First-principles data

Formula; Space group; Method; Result
RhAcSb(101) surface; Pnma; r²SCAN; WF 2.49 eV
YNiIn; P-62m; r²SCAN; formation enthalpy -0.55 eV atom⁻¹
TlPbCuO2; P21/m; r²SCAN+rVV10; V/N 20.6 Å^3/atom
HoNaCl₄; P-1; r²SCAN+rVV10; formation enthalpy -2.52 eV atom⁻¹
ordered Mg₀.₅Zn₀.₅O; I4₁/amd; DD-r²SCANH with spin-orbit coupling; DD-r2SCANH minimum direct gap minus fundamental gap 1.15 eV
SiO2: α-quartz with 3 C and 1 H added, and 3 Si removed, in charge state +1, structure f3069e; -; r²SCAN; energy relative to the starting structure -0.36 eV
BiBa₂(001) surface; I4/mmm; PBE; WF 1.86 eV
ThCr2Si2-type Pd₂SrSb₂(001) surface; -; r²SCAN+rVV10; WF 2.70 eV